Calculations on a C₅Nb₂Ta₃(001) slab (No. 71) (15.7 Å thick film) with HSE06 yield a workfunction of 3.99 eV.

Calculations on the (100) surface of LaFeIrSi2 (I-4m2) (12.2 Å film) with r²SCAN+rVV10 (remark: doubtful) yield a workfunction of 3.92 eV.

With HSE06, we obtain for a Ge₂Ta₂Ti(100) slab (No. 127) (6.7 Å thick film) a workfunction of 4.28 eV.

With PBEsol, we obtain for a (100) film of BaSr8Ca4 (about 7 Å thick (on the ordered crystal's own axes), with Na for the outermost Ca) a workfunction of 2.59 eV.

Calculations on an Au₄Ga₂In(101̄1) slab (No. 166) (3.6 Å thick film) with r2SCAN yield a workfunction of 4.48 eV.

With PBEsol, we obtain for a Hf₂N₅VZr₂(110) slab (No. 12) (11.9 Å thick film) a workfunction of 3.72 eV.

With PBEsol, we obtain for the (110) surface of Ta8Zn (I4/mmm) (13.6 Å film) a workfunction of 4.91 eV.

With PBEsol, we obtain for a CSb₂Ti₄(001) slab (No. 139) (7.0 Å thick film) a workfunction of 3.65 eV.

Calculations on an AlCoTi(110) slab (No. 63) (10.9 Å thick film) with MS-PBEl yield a workfunction of 3.34 eV.

With HSE06, we obtain for a Cu₈P(100) slab (No. 139) (7.6 Å thick film) (remark: doubtful) a workfunction of 4.45 eV.

With r2SCAN, we obtain for a GaPt₄Sc₅(110) slab (No. 123) (9.3 Å thick film) a workfunction of 3.78 eV.

Calculations on a Sn₄Ti₆Y(101̄1) slab (No. 166) (9.6 Å thick film) with r2SCAN yield a workfunction of 3.85 eV.